gaseous Mg(OEt), name: ethoxomagnesium by ωB97M-V//ωB97X-D3(BJ) → Mg 3s contribution to the orbital from which the electron is removed in vertical ionisation 82 %, proportion of the orbital vacated on vertical ionisation lying outside the occupied shells of the free atoms 11 %, root-mean-square orbital radius r<sub>rms</sub> of the electron removed by vertical ionization 1.8 angstrom